Calculated properties

compound; symmetry; theory; result
BaSeF; C2/m; r2SCAN meta-GGA; phonon thermal conductivity κph in the direction where it is highest, from the Boltzmann equation with r2SCAN at 300 K 2.60 W/m-K
tetragonal AgAl3As2Te2; P-4m2; r2SCAN meta-GGA; phonon thermal conductivity κph in the direction where it is highest, from the Boltzmann equation with r2SCAN at 300 K 3.56 W/m-K
monoclinic ordered SnTe0.25Se0.75; Pm; r2SCAN+rVV10; phonon thermal conductivity κph in the direction where it is highest, from the Boltzmann equation with r2SCAN at 300 K 2.23 W/m-K
tetragonal AgMg2InTe4; I-42m; r2SCAN meta-GGA; "phonon thermal conductivity κph in the direction where it is highest, from the Boltzmann equation with r2SCAN at 300 K 2.86 W/m-K; lattice thermal conductivity enhancement on isotopic purification at 300 K (r2SCAN) 1.3 %"